r2SCAN+rVV10 run on C₂₀H₁₆N₄O₁₆Yb₂ in P1̄ finished: energy of formation = -0.9 eV/atom
r2SCAN run on CeHO in P4/nmm finished: mean Bader charge (Ce) = 2.02 e, mean Bader charge (O) = -1.35 e, mean Bader charge (H) = -0.67 e
r2SCAN run on NiW₄Zr₉ in P6₃/mmc finished: states at Fermi level with spin-orbit coupling = 0.89 per eV per atom, cohesive energy with spin-orbit coupling = 6.18 eV/atom
r2SCAN run on Sr3Pd4Zn4 in Immm finished: reflectance (450 nm) = 50 %, reflectance (550 nm) = 63 %, reflectance (633 nm) = 61 %, reflectance (650 nm) = 61 %